PET-OMat-S (machine-learned potential) run on TaNb3VN5 in P3m1 finished: B0 = 319 GPa
GGA-PBEsol run on CuYGe in P63mc finished: B0 = 95 GPa
MACE-MPA-0 (machine-learned potential) run on Mn2ZnGaGe2 in Cmcm finished: B0 = 85 GPa
r2SCAN meta-GGA run on InB4P4Sb in I-4 finished: B0 = 126 GPa
GGA-PBEsol run on ZrSn3S6Se2 in R-3m finished: B0 = 38 GPa
HSE06 hybrid DFT run on Ti2NP in P6_3/mmc finished: B0 = 220 GPa
r2SCAN meta-GGA run on Tl2Se5 in I4/m finished: B0 = 20 GPa
GGA-PBEsol run on LaSc2In3N6 in P3m1 finished: B0 = 174 GPa
GGA-PBEsol run on CaCdHgF6 in Imm2 finished: B0 = 98 GPa
GGA-PBEsol run on Zr2MoAg in P4/mmm finished: B0 = 133 GPa
GGA-PBEsol run on Be3CdS3Se in R3m finished: B0 = 78 GPa
PET-OMat-S (machine-learned potential) run on CaMg3P2N6 in P1 finished: B0 = 139 GPa
HSE06 hybrid DFT run on SrThF6 in Fm-3m finished: B0 = 45 GPa
PET-OMAD-S (machine-learned potential) run on In6GaSb2As5 in R3m finished: B0 = 50 GPa
GGA-PBEsol run on AuBeAs in P6_3mc finished: B0 = 92 GPa
PET-MAD-S 1.6 (machine-learned potential) run on RbPN2 in Fd-3m finished: B0 = 184 GPa